Calculated properties

Calculations on Cs incorporated on the Ba sublattice in Ba2TiRuO6 (space group No. 65) (sublattice concentration 1/6) with PET-OMat-S (machine-learned potential) yield a substitution energy of 4.15 eV.
Calculations on Au incorporated on the Mo sublattice in layered hexagonal MgMoN2 (sublattice concentration 1/8) with r2SCAN yield a substitution energy of 9.37 eV.